Calculated properties

NiCs2AtO6 (space group C2/m); r2SCAN+U; Ni-site μ_spin magnitude (incl. SOC): 0.96 Bohr magnetons
LaRu2AlC (space group Cmcm); r2SCAN meta-GGA; spectral reflectance R(λ) at 450 nm: 50 %; spectral reflectance R(λ) at 550 nm: 51 %; spectral reflectance R(λ) at 633 nm: 53 %; spectral reflectance R(λ) at 650 nm: 53 %
TaCoRuIn (space group F-43m); r2SCAN meta-GGA; DOS at EF: 0.37 per eV per atom
NaCsSeO4 (space group P6_3); r2SCAN meta-GGA; mean Bader charge on cesium atoms: 0.90 e; mean Bader charge on sodium atoms: 0.90 e; mean Bader charge on selenium atoms: 2.96 e; mean Bader charge on oxygen atoms: -1.19 e
RhSr8Si2O14 (space group C2); r2SCAN meta-GGA; elastic modulus c11: 169 GPa; elastic modulus c12: 65.5 GPa; elastic modulus c13: 69.8 GPa; elastic modulus c22: 146 GPa; elastic modulus c23: 64.0 GPa; elastic modulus c33: 151 GPa
CuMn2Ti3(PO4)6 (space group P1); r2SCAN+U; principal component of the electric field gradient at the copper site: 27.8 ×10²¹ V/m²; η of the EFG at Cu: 0.14; magnitude of the Cu quadrupole coupling constant: 148 MHz; Cu NQR frequency ν_NQR (highest line): 74.1 MHz
Mg7Nd4Ge6 (space group C2/m); r2SCAN meta-GGA; elastic modulus c46: -5.0 GPa
TlHfH2Cl8 (space group C2/m); r2SCAN+rVV10; average Bader volume of Tl: 23.7 Å^3; average Bader volume of Hf: 11.4 Å^3; average Bader volume of H: 3.3 Å^3; average Bader volume of Cl: 31.4 Å^3
Rb2(OH)I (space group P21/m); r2SCAN+rVV10; me* (DOS): 0.37 m_e; Nc at 300 K: 5.7e+18 cm⁻³; energy difference between the first and second conduction bands: 1.32 eV; effective mass of a hole (m*h): 1.6 m_e; effective hole mass for density of states calculations: 3.7 m_e; effective density of states at the valence band edge at 300 K: 1.8e+20 cm⁻³
CuPd2Y (space group I4/mmm); r2SCAN meta-GGA; volume-normalised absorption cross-section of a small spherical particle in water over 400–700 nm: 14 μm²/μm³; volume-normalised absorption cross-section of a small spherical particle in water over 700–1350 nm: 6.7 μm²/μm³
Ag8Se2S (space group Cm); r2SCAN meta-GGA; average Bader volume of Ag: 18.4 Å^3; average Bader volume of Se: 23.8 Å^3; average Bader volume of S: 20.5 Å^3
Zr5Al2Sn (space group I4/mcm); r2SCAN meta-GGA; E_form: -0.47 eV/atom
RhTeS (space group P2_1/c); r2SCAN meta-GGA; spectral reflectance R(λ) at 450 nm: 48 %; spectral reflectance R(λ) at 550 nm: 46 %; spectral reflectance R(λ) at 633 nm: 45 %; spectral reflectance R(λ) at 650 nm: 44 %
Cu2Pt(NH3)2(CN)6 (space group P-3m1); r2SCAN+rVV10; principal component of the electric field gradient at the copper site: -1.17 ×10²¹ V/m²; η of the EFG at Cu: 0.00; magnitude of the Cu quadrupole coupling constant: 6.24 MHz; Cu NQR frequency ν_NQR (highest line): 3.12 MHz; principal component of the electric field gradient at the carbon site: -3.83 ×10²¹ V/m²; η of the EFG at C: 0.02
La4Y3ScSe8 (space group R-3m); r2SCAN+rVV10; principal component of the electric field gradient at the yttrium site: 0.34 ×10²¹ V/m²; η of the EFG at Y: 0.52; principal component of the electric field gradient at the scandium site: -0.15 ×10²¹ V/m²; η of the EFG at Sc: 0.00; magnitude of the Sc quadrupole coupling constant: 0.817 MHz; Sc NQR frequency ν_NQR (highest line): 0.175 MHz
Sn3Pd2Sr2 (space group C2/m); r2SCAN meta-GGA; number of 4d electrons per palladium atom in filled states: 9.4; band center ε_4d − EF of occupied Pd states: -3.40 eV; number of 5s electrons per tin atom in filled states: 1.5; band center ε_5s − EF of occupied Sn states: -7.53 eV; number of 5p electrons per tin atom in filled states: 3.0; band center ε_5p − EF of occupied Sn states: -2.84 eV